Calculated properties

[PBEsol] monoclinic Na2HOBr (#11): mean high-frequency relative permittivity = 2.770, orientationally averaged refractive index in the long-wavelength limit = 1.664